gas-phase abstraction Ru(MeCp)2 + H → Ru(cyclo[C(CH2)CHCHCHCH])(MeCp) + H2 by PBE0-D3(BJ)//ωB97X-D3(BJ) (remark: the same calculation in ωB97M-V missed its lab check on transition metals' reaction enthalpies) → enthalpy change from reactants to products at 298 K -41.1 kJ/mol
c-BN, substitutional magnesium on the boron site (Mg_B), most stable geometry for each charge state by HSEsol (remark: not checked against measurements) → relaxation volume in charge state +1 with the Fermi level at the valence band maximum 9.8 Å³, trace of the relaxation volume tensor for q = +1, E_F at the CBM 10.3 Å³, lower bound over defect orientations of the formation energy change per unit tensile biaxial strain in the (001) plane, charge +1, Fermi level at VBM -418 meV/%, (dE_f/dε_∥)_max over orientations, (001) biaxial strain, tension positive, q = +1, E_F = E_VBM -374 meV/%, dE_f/dε for uniaxial stress ∥ [110] (ε > 0 in tension, q = +1, E_F = E_VBM, min. over orientations) -234 meV/%, max. dE_f/dε over orientations (uniaxial stress ∥ [110], tensile ε > 0, q = +1, E_F = E_VBM) -189 meV/%
aqueous conversion of [RuO2(C2H3O2)(OH)(H2O)] (trigonal bipyramidal, triplet, ligand bound by 1 carboxyl O) to [RuO(C2H3O2)(OH)3(H2O)] (octahedral, singlet, ligand bound by 1 carboxyl O), balanced by liquid water; ligand, in any protonation state: acetate by LC-ωPBE-D3(BJ)/SMD//B3LYP-D4 with no outer waters (remark: not checked against measurements) → ΔG⦵ at 25 °C 39.7 kJ/mol
hexagonal La₂O₃ (space group No. 164), nitrogen–silicon defect pair (N_O–Si_La), charge -1, spin 1/2, on the O site with 4 La at a mean 2.39 Å, about C1 symmetry, nucleus: La with 7 O at 2.32 to 2.79 Å, 3.86 Å from the atom with the most spin by r²SCAN on HSE06 geometries (remark: this charge is never the stable one; the cell is far too small for this state) → spin density integrated over the atom's Voronoi cell 0.007 electrons
MoC (space group No. 187), silver diffusing by the vacancy mechanism, substitutional on the Mo site, paired with a Mo vacancy, chemical potentials limited by the elemental phases or spontaneous vacancy formation, competing compounds neglected by r²SCAN (remark: this method missed its lab check; diffusion in real samples may be far faster) → activation energy of diffusion with equilibrium vacancies, Mo-rich 8.43 eV, activation energy of diffusion with equilibrium vacancies, C-rich 8.00 eV
the gas-phase dissociative ionization e⁻ + Fe(C2Me2)(CO)4 → Fe(CO)4⁺ + MeC≡CMe + 2 e⁻, C2Me2: 2-butyne by ωB97M-V//ωB97X-D3(BJ) (remark: not checked against measurements; far from the other functionals; the double hybrid and the other functionals disagree; a ground state's spin is unsure) → thermochemical threshold E_th(0 K) 7.95 eV
C-type Y₂O₃, nitrogen–silicon defect pair (N_O–Si_Y), charge +2, on the Y site with 6 O at 2.25 to 2.33 Å, atom: N with 1 O at 1.60 Å, 1 Si at 1.74 Å and 2 Y at 2.41 to 3.05 Å, part of the defect by r²SCAN → ground-state partial charge on nitrogen from Bader analysis -1.27 e
O₂ interstitial in amorphous In-Zn oxide with a cation ratio of In:Zn = 1:1, at a site beside a void where it rests at charge 0 as a triplet O2 molecule, with O bonded to In at 2.58 Å, and O bonded to Zn at 2.19 Å, Fermi level at the conduction band minimum, against O2 gas by DD-PBE0 (remark: a learned potential made the glass; not checked against measurements, and a related check on crystals missed; without dispersion; one site in one model; includes a lasting rearrangement of the glass) → formation energy in charge state -1 0.75 eV
SiH₃SiH₂–H bond-breaking step Si₂H₆* → SiH₃SiH₂* + H* on Si-terminated CoSi₂(111) with 3.4 acac nm⁻² preadsorbed, 1.49 nm² cell, acac: acetylacetonate by harmonic transition-state theory on r²SCAN+rVV10//rev-vdW-DF2 (remark: the same calculation in rev-vdW-DF2 missed its lab check on clean surfaces' barriers; the layer has a lower arrangement that the search missed; the surface itself rearranges; the layer rearranges into a higher form than its reference, and a lower one may exist) → log₁₀ of the forward rate constant k_f (s⁻¹) at 200 °C 12.5, log₁₀ of the forward rate constant k_f (s⁻¹) at 300 °C 12.1, log₁₀ of the forward rate constant k_f (s⁻¹) at 400 °C 11.9, log10 of the reactive sticking probability at 300 °C, assuming no blocking by the layer -0.8
a single Fe adatom at a close-packed step of Mo(110) by r²SCAN+rVV10 (remark: the slab's magnetism may be an artefact) → distance to the nearest Mo atom at the step's foot 2.42 Å, q_Bader at the step foot -0.04 e, unsigned Hirshfeld atomic spin moment at the foot of the step 3.15 Bohr magnetons
bare Ru(0001) surface, Si atom (bonded to 2 C and 2 Cl) of intact adsorbed SiMe2Cl2, areal coverage of 0.99 per square nanometer by PBEsol ΔSCF on r²SCAN+rVV10 geometries (remark: not checked against measurements; at best metastable, as a reacted form is lower) → core-level Si 2p3/2 binding-energy shift (relative to Si bonded to 2 C and 2 Cl in gaseous SiMe2Cl2, after adding the adsorbate-free surface's work function) -0.75 eV
Si₀.₅Ge₀.₅(100)-(2×1), with one F on each dimer atom, etch step F2(g) → F (on a further Ge and a further Si) + F (on the site's own Si), with the surface's Ge-Si parted (the first reaction of F2 near the Si-Ge dimer bond of (*Ge)2(*GeF)SiF), near the site: one Ge atom starts bonded to F at 1.74, Si at 2.40, Si at 2.41, Si at 2.46 Å, 1.22 nm² cell by r²SCAN+rVV10 (remark: one random arrangement of the alloy) → zero-point energy correction to the pre-reaction adsorption energy 0.03 eV, zero-point energy correction to the reaction energy, from separated reactants to product 0.05 eV
the reaction Si3H8* → SiH3SiHSiH3* + H* on Si-terminated TaSi2(10-12) precovered with 7.9 CH3O per nm², 1.53 nm² cell by harmonic transition-state theory on rev-vdW-DF2 (remark: this method missed its lab check on clean surfaces' barriers; the surface itself rearranges; the layer rearranges into a lower form than its reference; an adsorbed state may be short-lived; it may split as it lands; the layer has a lower arrangement that the search missed; counts from the reactant's rearranged layer; the top may be too high, as its layer is in a higher form than the reactant's; the search may have missed a lower arrangement of the layer; may include a further rebuilding of the surface; getting through the layer probably has a higher barrier; only an estimate, as no saddle converged; further bonds break past the saddle) → log₁₀ of the forward rate constant k_f (s⁻¹) at 200 °C -5.0, log₁₀ of the forward rate constant k_f (s⁻¹) at 300 °C -2.4, log₁₀ of the forward rate constant k_f (s⁻¹) at 400 °C -0.6
bare germanium (001) wafer surface, 2×1 reconstructed, reaction SiHCl3(g) → SiCl3* + H* (dissociative adsorption; SiCl3 goes to the Sn atom and H to the Ge atom) at the two atoms of one dimer (bare Ge and bare Sn), in-plane supercell area 2.56 nm² by HSE06-D3(BJ)//r²SCAN+rVV10 (remark: r2SCAN+rVV10 missed its lab check on barriers) → activation barrier from the adsorbed state 0.92 eV, TS energy vs. separated reactants 0.30 eV, energy barrier of the reverse step 1.88 eV, overall reaction barrier, maximum energy rise from any state to a subsequent state 0.92 eV
the gas-phase ligand exchange TaH2I3 + AlH3 → TaH3I2 + AlH2I by ωB97X-D3(BJ) → Δ_rS(298 K, 1 bar) 35.7 J/(mol K), ΔZPE_rxn 0.8 kJ/mol
gaseous H3PO4, name: phosphoric acid by G0W0@ωB97X-D3(BJ)//ωB97X-D3(BJ) → ionization energy of occupied level 7, counted from the highest, degenerate levels grouped 19.3 eV
a shorted capacitor of wurtzite Al0.75Y0.25N (0001) between Hf(0001) electrodes, 8 cation planes thick, ordered alloy with zigzag chains of the rarer cation, hcp Hf strained to fit the film, single domain by RPBE on r²SCAN+rVV10 geometries (remark: the same calculation in HSE06 missed its lab check; the electrode is strained by up to 5.0%; an interface reacted; a band edge may be pinned at the Fermi level) → electron injection barrier at the electrode from which the polarization points away 0.24 eV, electron barrier height for polarization directed toward the interface 0.78 eV, hole barrier Φ_h at the interface with negative bound polarization charge 2.61 eV, hole Schottky barrier height with polarization pointing toward the interface 2.08 eV
stepped Rh(100) surface with a single W adatom at a close-packed step by transition-state theory on RPBE with PBEsol's prefactor (remark: the same calculation in r2SCAN+rVV10 missed its lab check on barriers; the adatom is metastable, as it's lower once it enters or rearranges the surface; the prefactor is assumed, and may be tenfold off) → step-down rate per path via exchange with a step-edge atom at 25 °C 3.9e+06 s⁻¹, step-down rate per path via exchange with a step-edge atom at 100 °C 5.6e+07 s⁻¹, step-down rate per path via exchange with a step-edge atom at 250 °C 1.2e+09 s⁻¹, step-down rate per path via exchange with a step-edge atom at 400 °C 6.5e+09 s⁻¹
cubic Sc₂O₃, silver interstitial defect (Agᵢ) by r²SCAN with HSE06 band edges (remark: a lower state may be missing; the guest may have taken a host atom's site; less sure for a partly filled d or f shell; the host's gap may be too narrow) → charge-state transition level (−/+) referenced to the VBM 4.56 eV, charge-state transition level (−/+) under the CBM 1.14 eV
IrSi (space group No. 62), freestanding 1.05-nm-diameter nanowire oriented along the [010] direction, wire stoichiometry Ir₁₀Si₁₀, 20 atoms in the 1D unit cell, temperature 300 K, axial current flow by RPBE on rescaled r²SCAN geometries (remark: not checked against measurements; functionals differ widely on its moments; its moments gain little, and may vanish with more k-points) → ballistic Landauer conductance 5.38 G₀, Sharvin conductance per unit cross section G_Sh/A 0.470 ×10¹⁵ S/m², specific ballistic conductance (G/A) divided by its bulk value 0.695, CRTA conductivity divided by the bulk value at identical τ 0.304
non-crystalline In-Ga oxide of metal composition In:Ga = 2:1, O atom (bonded to 3 In and 2 Ga at 2.06 to 2.54 Å), quenched structure 3, no defects by LAK on r²SCAN geometries (remark: such values missed their lab check; a learned potential made the glass) → C_Q (e²qQ/h) of ¹⁷O -2.38 MHz
amorphous InGaZnO4 of low density (4.75 g/cm³), O atom (bonded to 2 In, 1 Ga and 1 Zn; 3.08 Å from the defect) at an O vacancy holding one H (charge -1; as H on metal; the missing O was bonded to 3 In; nearest metals In at 1.7 Å, In at 1.7 Å, In at 2.2 Å, Zn at 3.1 Å and Zn at 3.3 Å) by r²SCAN (remark: not checked against measurements; a learned potential made the glass; it may ionize in a larger cell; metals trap two of the electrons, and in HSE06 such forms are almost never as stable as charge +1; without the cell's charged background, about 0.2 eV higher per unit of positive charge; with the core hole its sign may differ) → initial-state O 1s core-level shift (CLS) from the mean O binding energy in the defect-free film 0.11 eV, initial-state oxygen 1s core-electron binding energy minus that of the same atom without the defect 0.15 eV
HfAl₂O₅ (amorphous), reaction Hf-O + NH3 → Hf-NH2 + H-O of one molecule with one Hf-O bond, mean from a sample of 2 typical bonds by rev-vdW-DF2 on r²SCAN+rVV10 geometries (remark: barely checked against measurements; a learned potential made the glass; probably about 0.2 eV too low, to judge by coupled cluster on molecules; the search is unsure in glasses with a metal; the molecule may have easier ways to react; at some sites the attacked bond doesn't fully break) → transition-state energy relative to the gas-phase molecule and pristine glass 2.64 eV
the reaction SiH3CH3* → CH3* + SiH3* on Si-terminated tetragonal MoSi2(112) precovered with 1.8 C6H6 per nm², 1.65 nm² cell by RPBE//rev-vdW-DF2 → transition-state energy relative to the gas-phase reactant 2.09 eV